At the DD-RSH-CAM level, B on F's site in α-AlF3 (R-3c) (remark: this charge state isn't settled) shows a minimum B–Al interatomic distance in charge state -3 of 2.05 Å, a magnitude of the B displacement from its lattice site for defect charge -3 of 1.04 Å, a minimum B–Al interatomic distance in charge state -4 of 1.99 Å and a magnitude of the B displacement from its lattice site for defect charge -4 of 0.97 Å.

At the DD-RSH-CAM level, a boron atom occupying a nitrogen lattice site (B_N) in wurtzite AlN (P63mc, No. 186) (remark: this charge state isn't settled) shows a minimum B–Al interatomic distance in charge state 0 of 2.03 Å, a magnitude of the B displacement from its lattice site for defect charge 0 of 0.03 Å, a minimum B–Al interatomic distance in charge state -1 of 1.98 Å, a magnitude of the B displacement from its lattice site for defect charge -1 of 0.04 Å, a minimum B–Al interatomic distance in charge state -2 of 1.94 Å and a magnitude of the B displacement from its lattice site for defect charge -2 of 0.11 Å.